tetragonal CaCuPtGe2 (I-4m2, no. 119), neutral Pt antisite on the Ge site, 25-atom supercell | DFT (r2SCAN) | N(E) within ~0.4 eV of EF 0.409 states/eV per atom